Computed values

[GGA-PBEsol] Ni5Co3 (space group Pmm2), neutral Co antisite on the Ni site (Co_Ni) (site 4 of 5), in the cobalt-rich limit, using a cell of 32 atoms: formation energy = 0.0 eV
[DFT-LDA] SnSi3 (space group P-4m2), neutral Sn antisite on the Si site (Sn_Si) (site 3 of 5), in the tin-rich limit, using a cell of 24 atoms (remark: doubtful: it includes the strain energy of another functional's geometry): formation energy = 0.2 eV
[SevenNet-0 (machine-learned potential)] Sn4Pt3La2Mg (space group P-4m2), neutral La vacancy (V_La), 30-atom cell, chemical potentials of the pure elements: formation energy = 3.4 eV
[SG4] Ge11Si (space group R3), neutral Ge vacancy (V_Ge) (site 3 of 7), in the silicon-rich limit, using a cell of 48 atoms (remark: doubtful: it includes the strain energy of another functional's geometry): formation energy = 2.5 eV
[HSE] Na3MoCl6 (sodium hexachloromolybdate(III)) (space group P-31c), neutral Cl vacancy (V_Cl), 40-atom cell, chemical potentials of the pure elements (remark: doubtful: it includes the strain energy of another functional's geometry): formation energy = 3.3 eV
[optB88-vdW] CdNaSbS3 (space group C2/c), neutral S vacancy (V_S) (4-fold site), 24-atom cell, chemical potentials of the pure elements (remark: doubtful: it includes the strain energy of another functional's geometry): formation energy = 2.0 eV
[HSE] NbHf2C3 (space group P-3m1), neutral C vacancy (V_C) (next to 3 Hf and 3 Nb), 24-atom cell, chemical potentials of the pure elements (remark: doubtful: it includes the strain energy of another functional's geometry): formation energy = 1.2 eV
[SevenNet-l3i5 (machine-learned potential)] Sc4SeS3 (space group P6_3/mmc), neutral Sc vacancy (V_Sc) (next to 3 S and 3 Se), 48-atom cell, chemical potentials of the pure elements: formation energy = 0.8 eV